Calculated properties

tetragonal Rh3AgIn4 (P4/mmm) | r²SCAN | density ρ: 10.51 g/cc | energy relative to competing phases: 67 meV atom⁻¹ | cohesive energy Ec: 3.95 eV/atom | Fermi-level density of states: 0.43 per eV per atom
CuPt2AuO6 (Cmmm) | r2SCAN+U | density ρ: 10.38 g/cc | energy relative to competing phases: 96 meV atom⁻¹ | Fermi-level density of states: 0.32 per eV per atom
orthorhombic LaMoO3 (Cmcm) | r2SCAN+U | density ρ: 7.08 g/cc | energy relative to competing phases: 86 meV atom⁻¹
orthorhombic TeSeO4 (Pmc2_1) | r2SCAN+rVV10 | density ρ: 5.25 g/cc | cohesive energy Ec: 3.69 eV/atom; vs experiment: TeSeO4 (Cc): density 4.927 g/cm³ (X-ray diffraction)
PdS2 (P21/c) | r2SCAN+rVV10 | density ρ: 4.94 g/cc | energy relative to competing phases: -28 meV atom⁻¹ | cohesive energy Ec: 3.87 eV/atom; vs experiment: PdS2 (orthorhombic, Pbca): density 4.71 g/cm³
orthorhombic LaSn3 (Cmcm) | r²SCAN | density ρ: 6.95 g/cc | energy relative to competing phases: -3 meV atom⁻¹ | cohesive energy Ec: 3.99 eV/atom | Fermi-level density of states: 0.36 per eV per atom
C15 ZrV2, spin-restricted | r²SCAN | density ρ: 6.51 g/cc | cohesive energy Ec: 4.90 eV/atom | Fermi-level density of states: 1.991 per eV per atom; vs experiment: ZrV2 (Fd-3m): density 6.4 g/cm³
monoclinic Tl2ZrSe3 (P2_1/m) | r²SCAN | density ρ: 7.07 g/cc | energy relative to competing phases: -16 meV atom⁻¹ | cohesive energy Ec: 3.97 eV/atom
Zr3NbO3NS4 (P21) | r²SCAN | density ρ: 5.03 g/cc | cohesive energy Ec: 6.39 eV/atom
orthorhombic ZnCoS2 (Pmc2_1) | r2SCAN+rVV10 | density ρ: 4.19 g/cc | energy relative to competing phases: 26 meV atom⁻¹ | cohesive energy Ec: 3.91 eV/atom
tetragonal TlBi (P4/mmm) | r2SCAN+rVV10 | density ρ: 11.10 g/cc | energy relative to competing phases: 31 meV atom⁻¹ | cohesive energy Ec: 2.44 eV/atom | Fermi-level density of states: 0.51 per eV per atom
trigonal Au2Cd3 (P-3m1) | r2SCAN+rVV10 | density ρ: 11.68 g/cc | energy relative to competing phases: 11 meV atom⁻¹ | cohesive energy Ec: 2.52 eV/atom | Fermi-level density of states: 0.33 per eV per atom